DFT results

Crystal & Space group & Functional & Calculated E$_{g}$ [eV] \\
\hline
NbV$_{3}$O$_{8}$ & No. 8 & hybrid DFT (HSE06) & 2.37 \\
Ca$_{5}$Y$_{3}$Mn$_{3}$Ti$_{5}$O$_{24}$ & No. 1 & hybrid DFT (HSE06) & 2.69 \\
AsCl3 & P212121 & HSE06+D3 & 4.97 \\
corundum-type Mg$_{4}$Ta$_{2}$O$_{9}$ & - & hybrid DFT (HSE06) & 5.97 \\